Calculated properties

Calculations on orthorhombic ScCr2S4 [Imma] with r²SCAN yield a field gradient Vzz (Sc) of -0.93 ×10²¹ V/m², a field gradient's asymmetry (Sc) of 0.35, a quadrupole coupling size (Sc) of 4.97 MHz and a highest NQR line (Sc) of 1.05 MHz.
With r²SCAN, we obtain for triclinic Eu2SiO4(CO3) [P-1] a volume of 12 Å³/atom.
Calculations on hexagonal V2SiC [P6_3/mmc] with r²SCAN yield a unscreened plasma energy of free electrons of 3.50 eV, a least unscreened plasma energy over polarisations of 3.32 eV, a lowest plasmon of 21.91 eV, a sunlight absorbed by an opaque piece of 46 %, a daylight through a 10 nm film of 26 % and a width of hyperbolic range of 0.00 eV.
With r²SCAN, we obtain for Zr3Pd4Bi2Sb2 [I-42m] an electrons per atom (filled shells, Bi 6p) of 3.6, a band centre from the valence band top (filled shells, Bi 6p) of -2.91 eV, an electrons per atom (filled shells, Sb 5s) of 1.6, a band centre from the valence band top (filled shells, Sb 5s) of -9.48 eV, an electrons per atom (filled shells, Sb 5p) of 3.7 and a band centre from the valence band top (filled shells, Sb 5p) of -2.61 eV.
Calculations on orthorhombic BaAs [Immm] with r2SCAN+rVV10 yield an energy above hull of 48 meV/atom, a cohesive energy of 3.90 eV/atom and a density of 4.69 g/cm³.
Calculations on hexagonal Mg4Pd2InGa [P-6m2] with r²SCAN yield an absorption of a small sphere in water (400 to 700 nm) of 17 μm²/μm³ and an absorption of a small sphere in water (700 to 1350 nm) of 5.4 μm²/μm³.
Calculations on tetragonal Y5PdZn4 [P4/mmm] with r²SCAN yield a shear modulus of 36.8 GPa, a Young's modulus of 93.9 GPa, a Poisson ratio of 0.28, a density of 6.03 g/cm³, a hydrostatic bulk modulus of 70.1 GPa and a universal anisotropy index of 0.19.
With r2SCAN+rVV10, we obtain for tetragonal CaInP [P4/nmm] an interband ε2 (0.5 eV) of 6.4, an interband ε2 (0.75 eV) of 9.0, an interband ε2 (1 eV) of 11, an interband ε2 (1.25 eV) of 11, an interband ε2 (1.5 eV) of 9.4 and an interband ε2 (2 eV) of 8.4.